Relaxed structures from a DFT study of interstitial N inside the layer in free-standing monolayer InSe

They can include metastable forms and reference structures, such as a clean host or a free molecule. Learned potentials proposed many of the starting structures, and made any amorphous part.

A slab (In72NSe72, charge -1), relaxed in HSE06:
145
Lattice="24.2335 0 0 -12.1167 20.9868 0 0 0 21" pbc="T T F"
Se 0.051 2.49 7.542
Se 9.985 19.7 7.543
Se 6.068 5.837 7.841
Se 10.109 5.826 7.85
Se 18.201 5.805 7.849
Se -0.001 9.337 7.843
Se 4.04 9.336 7.844
Se 12.126 9.319 7.849
Se -2.028 12.832 7.85
Se 6.052 12.822 7.845
Se 10.095 12.814 7.841
Se 14.135 12.82 7.848
Se -8.1 16.34 7.845
Se 4.031 16.32 7.845
Se -6.083 19.833 7.846
Se 8.082 2.336 7.85
Se 12.134 2.329 7.853
Se 16.189 2.321 7.851
Se 20.268 2.288 7.902
Se 4.036 2.355 7.863
Se -2.008 5.81 7.852
Se 2.031 5.841 7.88
Se 14.154 5.819 7.851
Se -4.036 9.323 7.851
Se 8.081 9.326 7.851
Se 16.166 9.314 7.851
Se -6.067 12.831 7.85
Se 2.014 12.829 7.853
Se -4.055 16.333 7.851
Se -0.01 16.328 7.851
Se 8.073 16.309 7.882
Se 12.095 16.315 7.863
Se -2.027 19.827 7.853
Se 2.026 19.821 7.854
Se 6.083 19.822 7.856
Se -10.164 19.861 7.911
In 24.005 0.133 8.776
In 4.014 0.025 9.104
In 8.062 0.002 9.1
In -1.874 3.388 9.118
In 1.946 3.469 9.084
In 6.06 3.509 9.102
In 10.111 3.491 9.101
In 14.173 3.481 9.101
In 18.235 3.463 9.105
In -4.003 6.969 9.101
In -0.022 6.993 9.1
In 4.048 7.005 9.104
In 8.085 6.992 9.1
In 12.136 6.985 9.1
In 16.189 6.972 9.1
In -6.049 10.489 9.1
In -2.02 10.492 9.1
In 2.014 10.492 9.101
In 6.055 10.496 9.101
In 10.104 10.489 9.1
In 14.148 10.486 9.099
In -8.088 14.005 9.099
In -4.047 13.998 9.1
In -0.006 13.995 9.102
In 4.038 13.998 9.102
In 8.075 13.98 9.105
In 12.108 13.985 9.101
In -6.08 17.502 9.099
In -2.029 17.493 9.102
In 2.021 17.49 9.102
In 6.05 17.511 9.103
In 14.102 17.499 9.103
In 10.086 17.57 9.085
In 8.25 20.918 9.124
In 0.009 20.981 9.103
In 4.081 20.969 9.104
N 23.065 0.664 10.495
In 4.013 0.025 11.893
In 8.061 0.002 11.901
In -1.875 3.388 11.881
In 1.945 3.468 11.914
In 6.059 3.509 11.898
In 10.11 3.492 11.9
In 14.173 3.481 11.901
In 18.234 3.464 11.898
In -4.003 6.969 11.899
In -0.023 6.993 11.899
In 4.047 7.005 11.896
In 8.085 6.992 11.899
In 12.136 6.985 11.898
In 16.189 6.972 11.899
In -6.049 10.49 11.898
In -2.02 10.492 11.9
In 2.013 10.492 11.9
In 6.055 10.495 11.9
In 10.104 10.49 11.898
In 14.148 10.486 11.898
In -8.088 14.005 11.9
In -4.048 13.998 11.899
In -0.007 13.995 11.901
In 4.037 13.997 11.901
In 8.075 13.98 11.897
In 12.107 13.985 11.896
In -6.081 17.502 11.899
In -2.03 17.493 11.9
In 2.02 17.49 11.903
In 6.049 17.509 11.902
In 14.102 17.498 11.892
In 10.085 17.57 11.916
In 8.24 20.915 11.887
In 0.008 20.981 11.901
In 4.078 20.969 11.902
In 24.001 0.133 12.217
Se 12.133 2.33 13.15
Se 20.268 2.291 13.101
Se 4.035 2.354 13.136
Se -2.009 5.81 13.148
Se 2.031 5.84 13.119
Se 10.11 5.827 13.15
Se 14.154 5.82 13.149
Se -4.037 9.323 13.148
Se 8.082 9.326 13.148
Se 12.126 9.319 13.149
Se 16.166 9.315 13.147
Se -6.068 12.831 13.147
Se 14.135 12.82 13.148
Se -4.057 16.333 13.149
Se 8.074 16.308 13.121
Se 12.096 16.315 13.135
Se -2.03 19.827 13.15
Se -10.167 19.861 13.082
Se 8.082 2.336 13.15
Se 16.188 2.323 13.154
Se 6.068 5.837 13.158
Se 18.2 5.807 13.152
Se -0.002 9.337 13.158
Se 4.04 9.335 13.157
Se -2.03 12.832 13.151
Se 2.013 12.828 13.15
Se 6.053 12.821 13.157
Se 10.097 12.813 13.158
Se -8.101 16.34 13.152
Se -0.011 16.328 13.153
Se 4.03 16.319 13.16
Se -6.085 19.832 13.153
Se 2.024 19.821 13.151
Se 6.078 19.82 13.153
Se 0.05 2.488 13.454
Se 9.987 19.7 13.458

A slab (In72NSe72, charge +1), relaxed in r2SCAN+rVV10:
145
Lattice="24.0428 0 0 -12.0214 20.8217 0 0 0 21" pbc="T T F"
Se 0 2.511 7.533
Se 2.043 5.921 7.54
Se 4.103 2.271 7.595
Se -2.047 5.899 7.566
Se 8.052 2.306 7.726
Se 12.035 2.31 7.749
Se 16.02 2.305 7.748
Se 19.983 2.26 7.678
Se 6.034 5.798 7.704
Se 10.033 5.787 7.736
Se 14.024 5.785 7.744
Se 18.021 5.786 7.729
Se -4.033 9.31 7.707
Se -0.001 9.322 7.68
Se 4.036 9.315 7.696
Se 8.031 9.275 7.744
Se -2.012 12.765 7.739
Se 2.016 12.767 7.738
Se 12.025 9.266 7.765
Se 16.018 9.27 7.75
Se 10.031 12.746 7.8
Se 14.014 12.747 7.801
Se -6.031 12.764 7.767
Se 6.033 12.763 7.768
Se -8.053 16.24 7.833
Se -4.021 16.213 7.777
Se 0.006 16.214 7.761
Se 4.031 16.216 7.787
Se -6.007 19.658 7.78
Se -1.993 19.664 7.756
Se 2.017 19.666 7.767
Se 6.039 19.665 7.819
Se 8.06 16.241 7.866
Se 12.014 16.225 7.888
Se -10.064 19.718 7.933
Se 10.076 19.7 7.923
In 2.119 3.585 8.705
In 21.962 3.582 8.79
In -0.003 0.327 8.923
In -0.003 6.971 8.864
In 4.025 6.992 8.936
In 8.037 0.007 9.027
In 12.031 0.003 9.034
In 16.028 0.007 9.05
In 4.051 0.052 9.03
In 6.04 3.476 8.958
In 10.038 3.477 9.017
In 14.027 3.475 9.028
In 18.024 3.47 8.998
In 12.027 6.944 9.027
In 16.021 6.949 9.014
In -4.019 6.991 8.957
In 8.032 6.952 9.001
In -6.027 10.438 9.021
In -2.013 10.44 8.983
In 2.015 10.441 8.977
In 6.029 10.435 9.016
In 10.025 10.413 9.048
In 14.024 10.413 9.049
In -4.01 13.895 9.042
In 0.002 13.897 9.024
In 4.015 13.896 9.046
In -1.999 17.358 9.042
In 2.009 17.358 9.049
In 20.039 0.027 9.098
In -8.024 13.896 9.071
In 8.025 13.888 9.077
In 12.021 13.872 9.108
In -6.006 17.357 9.078
In 6.009 17.359 9.103
In 10.037 17.376 9.188
In 14.012 17.364 9.158
N 23.607 0.72 10.942
In 2.225 3.547 11.463
In 21.839 3.606 11.555
In -0.007 6.932 11.653
In 3.997 6.935 11.726
In -4.011 6.961 11.748
In 4.044 0.026 11.812
In 8.032 -0.002 11.813
In 12.024 -0.002 11.82
In 6.04 3.464 11.752
In 10.03 3.471 11.803
In 14.027 3.47 11.814
In 18.02 3.457 11.79
In 8.021 6.934 11.785
In 12.024 6.93 11.813
In 16.026 6.935 11.799
In -2.003 10.408 11.768
In 2.004 10.406 11.761
In 5.998 10.379 11.802
In 10.016 10.384 11.834
In 14.028 10.387 11.836
In 18.035 10.398 11.805
In -3.999 13.871 11.828
In 0 13.876 11.809
In 3.997 13.867 11.832
In -1.997 17.347 11.827
In 1.996 17.346 11.835
In 3.998 20.818 11.835
In 7.984 13.805 11.859
In 12.018 13.825 11.894
In 16.049 13.828 11.856
In 14.073 17.212 11.935
In -5.993 17.335 11.861
In 5.983 17.338 11.886
In 8.031 20.817 11.878
In 9.946 17.212 11.973
Se -0.011 2.161 12.129
In 11.941 20.224 12.521
Se 1.962 5.705 12.929
Se 3.973 2.359 13.023
Se -1.979 5.781 12.99
Se 5.986 5.774 13.018
Se 18.057 5.78 13.042
Se 0.004 9.202 12.995
Se 3.98 9.211 13.047
Se 8.009 2.32 13.071
Se 12.024 2.314 13.091
Se 16.038 2.319 13.096
Se 20.09 2.353 13.059
Se 10.01 5.779 13.081
Se 14.032 5.78 13.089
Se -3.991 9.241 13.059
Se 7.999 9.229 13.087
Se 12.022 9.233 13.107
Se 16.044 9.236 13.093
Se -5.983 12.69 13.115
Se -1.992 12.699 13.081
Se 1.99 12.692 13.08
Se 5.972 12.666 13.117
Se 10.002 12.682 13.146
Se 14.042 12.689 13.143
Se -3.988 16.182 13.119
Se -0.004 16.181 13.103
Se 3.977 16.172 13.132
Se -6.005 19.675 13.106
Se -2.002 19.664 13.101
Se 1.997 19.662 13.109
Se 5.996 19.671 13.135
Se -7.95 16.123 13.179
Se 7.931 16.09 13.19
Se 12.024 16.141 13.213
Se -9.808 19.526 13.306
Se 9.737 19.446 13.467

A slab (In72NSe72, charge +1), relaxed in rev-vdW-DF2:
145
Lattice="24.2958 0 0 -12.1479 21.0408 0 0 0 21" pbc="T T F"
Se 0.005 2.525 7.505
Se -2.061 5.985 7.511
Se 2.07 5.959 7.544
Se 20.149 2.297 7.557
Se 0.003 9.419 7.649
Se 4.106 2.284 7.656
Se 8.107 2.33 7.722
Se 12.134 2.335 7.716
Se 16.16 2.331 7.691
Se 6.087 5.847 7.701
Se 10.125 5.844 7.714
Se 14.158 5.848 7.703
Se 18.2 5.86 7.669
Se -4.076 9.411 7.666
Se 4.076 9.406 7.678
Se 8.11 9.366 7.717
Se 12.146 9.362 7.73
Se 16.183 9.372 7.711
Se -6.094 12.897 7.736
Se -2.036 12.901 7.706
Se 2.033 12.898 7.705
Se 6.095 12.897 7.73
Se -0.006 16.385 7.727
Se 4.063 16.384 7.74
Se -2.039 19.874 7.737
Se 2.014 19.872 7.721
Se 6.071 19.865 7.739
Se 10.136 12.879 7.763
Se 14.162 12.879 7.765
Se -8.143 16.413 7.834
Se -4.073 16.387 7.756
Se 8.139 16.41 7.792
Se -6.103 19.873 7.793
Se 12.159 16.395 7.851
Se -10.182 19.909 7.895
Se 10.174 19.927 7.895
In 22.158 3.619 8.677
In 2.103 3.616 8.776
In 0.003 0.323 8.924
In 18.192 3.515 8.937
In 0.006 7.047 8.853
In -4.067 7.065 8.92
In 4.066 7.064 8.946
In 8.099 0.007 9.037
In 12.139 0.003 9.016
In 16.176 0.007 9.003
In 20.204 0.05 9.001
In 6.085 3.509 8.989
In 10.123 3.512 9.013
In 14.153 3.514 8.998
In 8.108 7.023 8.999
In 12.144 7.017 9.008
In 16.18 7.025 8.982
In 6.092 10.548 9.001
In 10.126 10.522 9.028
In 14.167 10.522 9.028
In 18.205 10.545 8.999
In -2.034 10.551 8.961
In 2.035 10.551 8.967
In -4.055 14.042 9.029
In -0.001 14.044 9.005
In 4.055 14.042 9.02
In 8.11 14.041 9.046
In -2.029 17.541 9.032
In 2.021 17.541 9.02
In 4.045 0.025 9.087
In 12.149 14.017 9.085
In 16.187 14.034 9.059
In -6.072 17.542 9.089
In 6.072 17.539 9.051
In 10.138 17.545 9.132
In 14.154 17.558 9.17
N 0.491 0.729 10.953
In 22.051 3.586 11.457
In 2.229 3.654 11.564
In -4.038 7.008 11.732
In 0.01 7.009 11.664
In 12.146 -0.001 11.824
In 16.183 -0.002 11.811
In 20.21 0.03 11.805
In 6.087 3.497 11.802
In 10.123 3.506 11.82
In 14.161 3.507 11.805
In 18.195 3.503 11.752
In 4.058 7.037 11.759
In 8.103 7.008 11.805
In 12.148 7.003 11.816
In 16.193 7.007 11.788
In -2.023 10.516 11.766
In 2.026 10.519 11.774
In 6.074 10.509 11.808
In 10.123 10.494 11.836
In 14.177 10.491 11.836
In 18.236 10.488 11.805
In -4.038 14.014 11.836
In 0.001 14.023 11.812
In 4.043 14.018 11.828
In -2.017 17.529 11.84
In 2.019 17.53 11.827
In -4.041 21.037 11.844
In 4.028 0 11.889
In 16.23 13.95 11.862
In 8.081 13.973 11.853
In 12.153 13.965 11.892
In 10.081 17.388 11.931
In -6.046 17.522 11.893
In 6.059 17.518 11.857
In 14.243 17.387 11.977
Se 0.019 2.185 12.14
In 12.237 20.426 12.527
Se -1.98 5.763 12.947
Se 20.284 2.386 13.034
Se 18.248 5.834 13.037
Se 2.003 5.851 13.017
Se -0.002 9.303 13.019
Se 8.092 2.344 13.119
Se 12.149 2.339 13.109
Se 16.205 2.344 13.084
Se 3.995 2.383 13.085
Se 6.053 5.844 13.068
Se 10.119 5.842 13.109
Se 14.183 5.839 13.098
Se -4.02 9.308 13.066
Se 4.037 9.343 13.08
Se 8.086 9.334 13.111
Se 12.149 9.329 13.123
Se 16.215 9.325 13.105
Se -6.034 12.799 13.135
Se -2.009 12.828 13.099
Se 2.016 12.836 13.098
Se 6.05 12.826 13.129
Se 0.006 16.352 13.12
Se 4.034 16.354 13.131
Se -2.016 19.87 13.129
Se 2.027 19.872 13.115
Se 6.074 19.882 13.117
Se 10.108 12.82 13.155
Se 14.191 12.812 13.162
Se -8.015 16.258 13.21
Se -4.018 16.342 13.152
Se 8.037 16.293 13.189
Se 12.146 16.301 13.229
Se -6.061 19.879 13.158
Se 9.913 19.728 13.315
Se -9.837 19.641 13.495

A slab (In72NSe72, net moment 1 μB), relaxed in rev-vdW-DF2:
145
Lattice="24.2958 0 0 -12.1479 21.0408 0 0 0 21" pbc="T T F"
Se 0.034 2.495 7.577
Se 10.005 19.764 7.577
Se 8.103 2.342 7.807
Se 12.158 2.337 7.808
Se 16.215 2.333 7.804
Se 4.053 2.357 7.813
Se -2.023 5.844 7.819
Se 10.131 5.844 7.806
Se 14.182 5.839 7.807
Se 18.235 5.832 7.804
Se 2.033 5.856 7.834
Se 6.082 5.852 7.8
Se 12.153 9.345 7.806
Se 16.203 9.343 7.808
Se -4.05 9.354 7.807
Se -0.001 9.362 7.8
Se 4.049 9.359 7.801
Se 8.1 9.351 7.808
Se 10.121 12.847 7.8
Se -6.081 12.863 7.806
Se -2.032 12.864 7.806
Se 2.019 12.861 7.808
Se 6.067 12.855 7.802
Se 14.171 12.852 7.807
Se -8.114 16.374 7.809
Se -4.061 16.372 7.806
Se -0.009 16.369 7.807
Se 4.039 16.361 7.8
Se 8.093 16.352 7.835
Se 12.133 16.352 7.813
Se -10.118 19.869 7.812
Se -6.089 19.881 7.809
Se -2.032 19.875 7.806
Se 2.022 19.871 7.807
Se 6.076 19.871 7.819
Se 20.293 2.311 7.858
In 24.158 0.079 8.645
In 4.05 0.028 9.099
In 8.094 0.005 9.095
In 12.147 -0.002 9.096
In -1.945 3.47 9.101
In 2 3.499 9.087
In 6.087 3.523 9.096
In 10.134 3.507 9.095
In 14.191 3.5 9.095
In 18.243 3.495 9.098
In -4.043 7.011 9.097
In -0.011 7.029 9.097
In 4.065 7.028 9.098
In 8.107 7.013 9.095
In 12.158 7.008 9.096
In 16.212 7.002 9.095
In -6.073 10.522 9.096
In -2.026 10.524 9.095
In 2.022 10.523 9.095
In 6.072 10.521 9.095
In 10.128 10.513 9.095
In 14.178 10.511 9.095
In -4.056 14.032 9.095
In -0.006 14.031 9.096
In 4.046 14.029 9.095
In 8.094 14.007 9.098
In 12.14 14.008 9.096
In 16.191 14.029 9.095
In -6.084 17.54 9.096
In -2.032 17.537 9.095
In 2.021 17.534 9.095
In 6.055 17.536 9.097
In 14.149 17.52 9.1
In 10.118 17.559 9.088
In 4.054 21.037 9.097
In 8.17 20.99 9.101
N 23.298 0.577 10.499
In 4.049 0.028 11.899
In 8.094 0.005 11.902
In 12.147 -0.002 11.902
In -1.945 3.471 11.899
In 2 3.499 11.912
In 6.087 3.523 11.902
In 10.134 3.507 11.902
In 14.19 3.5 11.903
In 18.242 3.495 11.901
In -4.043 7.012 11.902
In -0.01 7.029 11.901
In 4.065 7.028 11.9
In 8.107 7.014 11.902
In 12.158 7.008 11.902
In 16.212 7.002 11.903
In -6.073 10.522 11.902
In -2.027 10.524 11.903
In 2.022 10.523 11.902
In 6.072 10.521 11.902
In 10.128 10.513 11.902
In 14.178 10.511 11.902
In -4.056 14.032 11.902
In -0.006 14.031 11.902
In 4.046 14.028 11.902
In 8.094 14.006 11.9
In 12.14 14.008 11.902
In 16.191 14.029 11.902
In -6.084 17.54 11.901
In -2.032 17.537 11.902
In 2.02 17.534 11.903
In 6.055 17.535 11.901
In 14.149 17.52 11.899
In 10.118 17.559 11.912
In 4.054 21.037 11.902
In 8.169 20.99 11.899
In 24.157 0.08 12.354
Se 20.292 2.311 13.142
Se 8.103 2.342 13.191
Se 12.158 2.337 13.19
Se 16.214 2.333 13.195
Se 4.053 2.357 13.185
Se -2.023 5.845 13.18
Se 10.131 5.844 13.192
Se 14.182 5.839 13.191
Se 18.234 5.833 13.195
Se 2.033 5.856 13.164
Se 6.082 5.852 13.198
Se 12.153 9.345 13.192
Se 16.203 9.344 13.19
Se -4.05 9.355 13.191
Se -0.001 9.363 13.198
Se 4.049 9.359 13.196
Se 8.1 9.351 13.19
Se 10.121 12.847 13.198
Se -6.081 12.863 13.191
Se -2.032 12.864 13.191
Se 2.019 12.861 13.19
Se 6.067 12.855 13.196
Se 14.171 12.852 13.191
Se -8.114 16.374 13.189
Se -4.061 16.372 13.191
Se -0.009 16.369 13.191
Se 4.039 16.36 13.199
Se 8.093 16.352 13.164
Se 12.133 16.352 13.186
Se -10.119 19.869 13.186
Se -6.089 19.88 13.189
Se -2.032 19.875 13.192
Se 2.021 19.871 13.191
Se 6.075 19.87 13.18
Se 0.034 2.495 13.423
Se 10.004 19.764 13.423

A slab (In72NSe72, charge -1), relaxed in rev-vdW-DF2:
145
Lattice="24.2958 0 0 -12.1479 21.0408 0 0 0 21" pbc="T T F"
Se 0.08 2.568 7.514
Se 9.964 19.687 7.515
Se 4.089 2.392 7.84
Se -8.084 16.34 7.834
Se 12.12 16.302 7.84
Se -10.082 19.848 7.799
Se -6.045 19.87 7.834
Se 8.137 2.349 7.911
Se 10.152 5.842 7.947
Se 6.093 5.873 7.915
Se 8.101 9.35 7.946
Se 12.164 9.327 7.947
Se 4.05 9.365 7.945
Se -6.063 12.827 7.931
Se 10.108 12.827 7.915
Se 14.182 12.819 7.911
Se 6.062 12.85 7.945
Se -4.036 16.357 7.908
Se -1.993 19.877 7.931
Se 12.204 2.336 7.966
Se 16.287 2.323 8.034
Se 14.217 5.819 7.984
Se 18.279 5.773 8.034
Se 2.037 5.887 7.968
Se -4.028 9.297 7.991
Se -0.004 9.341 7.964
Se 16.227 9.303 7.966
Se -2.021 12.845 7.952
Se 2.024 12.858 7.961
Se 8.068 16.332 7.967
Se 0.013 16.367 7.952
Se 4.056 16.373 7.964
Se 2.082 19.88 7.991
Se 20.385 2.258 8.128
Se -1.993 5.661 8.111
Se 6.249 19.936 8.111
In 24.148 0.085 8.451
In 4.075 0.041 9.085
In 1.994 3.476 9.117
In -6.085 17.54 9.143
In 14.149 17.49 9.085
In 10.134 17.574 9.117
In 6.097 3.525 9.178
In 10.16 3.498 9.226
In -0.051 6.98 9.246
In 4.067 7.027 9.232
In 8.116 7.01 9.226
In 12.183 6.993 9.245
In -6.048 10.491 9.244
In 2.014 10.512 9.243
In 6.071 10.522 9.238
In 10.135 10.506 9.226
In 14.198 10.492 9.226
In -8.096 14.025 9.178
In -4.05 14.024 9.214
In -0.003 14.028 9.239
In 4.051 14.04 9.243
In 8.095 14.005 9.232
In 12.143 13.997 9.178
In -2.023 17.536 9.214
In 6.078 17.595 9.246
In -4.046 21.039 9.178
In 0.038 21.032 9.244
In 14.242 3.478 9.278
In -3.955 6.929 9.283
In 16.256 6.967 9.278
In -2.02 10.505 9.255
In 2.039 17.537 9.255
In 4.169 21.001 9.282
In 18.347 3.434 9.351
In 20.829 -0.001 9.499
In -1.733 3.003 9.498
N 23.024 0.735 10.13
In 3.981 0.055 11.873
In 14.091 17.565 11.873
In 8.039 0.004 11.987
In 23.843 0.261 12.009
In 1.93 3.481 11.958
In 6.056 3.523 11.983
In 10.121 3.502 12.031
In 4.048 7.02 12.031
In 8.099 7.011 12.031
In -6.087 10.548 12.048
In 2.013 10.528 12.049
In 6.066 10.525 12.045
In 10.125 10.521 12.031
In 14.175 10.524 12.031
In -4.075 14.049 12.019
In -0.019 14.038 12.045
In 4.036 14.032 12.049
In 8.092 14.024 12.031
In 12.124 14.034 11.983
In 16.163 14.076 11.987
In -2.057 17.545 12.019
In -6.126 17.563 11.95
In 10.098 17.628 11.958
In -0.031 21.038 12.048
In 14.188 3.495 12.084
In -4.06 7.046 12.088
In 12.159 7.007 12.05
In 16.214 7.005 12.084
In -0.022 7.052 12.052
In -2.035 10.536 12.064
In 2.006 17.534 12.064
In 6.03 17.533 12.051
In 4.016 21.033 12.087
In 18.25 3.49 12.154
In -2.024 3.631 12.206
In 7.991 20.977 12.206
Se -10.372 20.015 12.898
Se 4.01 2.348 13.218
Se -8.181 16.446 13.228
Se 12.119 16.393 13.218
Se -6.186 19.902 13.228
Se 8.066 2.337 13.282
Se 12.128 2.335 13.342
Se 2.023 5.819 13.269
Se 6.074 5.838 13.313
Se 10.119 5.84 13.324
Se 4.044 9.353 13.335
Se 8.1 9.35 13.321
Se 12.149 9.356 13.324
Se 16.189 9.37 13.342
Se -6.12 12.913 13.302
Se -2.058 12.892 13.331
Se 2.008 12.868 13.336
Se 6.069 12.861 13.335
Se 10.129 12.861 13.313
Se 14.156 12.886 13.282
Se -4.116 16.403 13.279
Se -0.046 16.376 13.331
Se 8.119 16.378 13.269
Se -2.095 19.884 13.302
Se 16.183 2.328 13.406
Se 14.169 5.846 13.361
Se 18.223 5.861 13.406
Se -4.073 9.406 13.364
Se -0.001 9.388 13.364
Se 4.016 16.347 13.364
Se 1.965 19.865 13.364
Se 20.258 2.331 13.46
Se 0.021 2.421 13.486
Se -2.031 5.975 13.462
Se 5.958 19.811 13.461
Se 10.062 19.811 13.485
